Calculations on the reaction MoOCl4* + Si* → MoOCl3* + SiCl* on Si-terminated tetragonal MoSi2(112) with optB88-vdW//rev-vdW-DF2 (remark: the same calculation in rev-vdW-DF2 missed its lab check; the surface itself rearranges) yield a transition-state energy relative to the separately adsorbed reactants of 0.62 eV. With optB88-vdW//rev-vdW-DF2, we obtain for the reaction Ru(OH)* + H* → Ru* + H₂O* on Ru(0001) (remark: the same calculation in rev-vdW-DF2 missed its lab check; the saddle is only one stage's, and another may be higher; DFT didn't follow the whole path) a transition-state energy relative to the separately adsorbed reactants of 1.43 eV. Calculations on the reaction Al(C2H5)2* + TiCpCl3* → Al(C2H5)2Cl* + TiCpCl2* on Al-terminated Al3Ti(110) with rev-vdW-DF2 (remark: this method missed its lab check; a lower minimum lies just before the saddle; the top lies below the separated reactants or products) yield a transition-state energy relative to the separately adsorbed reactants of -0.08 eV. Calculations on the reaction MoOCl3* + Si* → MoOCl2* + SiCl* on Mo(110) with RPBE//rev-vdW-DF2 yield a transition-state energy relative to the separately adsorbed reactants of 1.07 eV. With optB88-vdW//rev-vdW-DF2, we obtain for Zn(C₂H₅)* + H* → Zn* + C₂H₆* on the Co(0001) surface (remark: the same calculation in rev-vdW-DF2 missed its lab check) a transition-state energy relative to the separately adsorbed reactants of 1.56 eV. With optB88-vdW//rev-vdW-DF2, we obtain for the reaction Ir(EtCp)* + O* → Ir* + cyclo[C(CH2CH3)(O)CHCHCHCH]* on Ir(211) (remark: the same calculation in rev-vdW-DF2 missed its lab check; the saddle is only one stage's, and another may be higher; DFT didn't follow the whole path) a transition-state energy relative to the separately adsorbed reactants of 2.77 eV. With rev-vdW-DF2, we obtain for the reaction Al(CH3)* + H* → Al* + CH4* on Al-terminated RuAl(100) (remark: this method missed its lab check; a lower minimum lies just before the saddle) a transition-state energy relative to the separately adsorbed reactants of 1.43 eV. Calculations on the surface reaction NbI₅* + H* → NbI₄* + HI* on the Si-terminated NbSi₂(101̄2) surface with r2SCAN+rVV10//rev-vdW-DF2 (remark: the same calculation in rev-vdW-DF2 missed its lab check; further bonds break past the saddle) yield a transition-state energy relative to the separately adsorbed reactants of 1.46 eV. With optB88-vdW//rev-vdW-DF2, we obtain for SiH₄* + Cl* → SiH₃* + HCl* on Rh(111) (6.0 Cl/nm² precoverage) (surface cell area 1.01 nm²) (remark: the same calculation in rev-vdW-DF2 missed its lab check on clean surfaces' barriers; a pose with a barely broken bond is lower; an adsorbed state may be short-lived; it may split as it lands) a transition-state energy relative to the separately adsorbed reactants of 0.67 eV. Calculations on *CH₃CH₂OH + *Br → *CH₃CH₂O + *HBr on W(110) with rev-vdW-DF2 (remark: this method missed its lab check) yield a transition-state energy relative to the separately adsorbed reactants of 1.30 eV. With r2SCAN+rVV10//rev-vdW-DF2, we obtain for the reaction Al(CH3CH(CH2)CH3)3Cl* + Ni(tmeda)Cl* → Ni(CH3CH(CH2)CH3)(tmeda)Cl* + Al(CH3CH(CH2)CH3)2Cl* on Al/Ni-terminated NiAl(110) (tmeda: tetramethylethylenediamine) (remark: the same calculation in rev-vdW-DF2 missed its lab check; only an estimate, as no saddle converged; further bonds break past the saddle) a transition-state energy relative to the separately adsorbed reactants of 2.21 eV.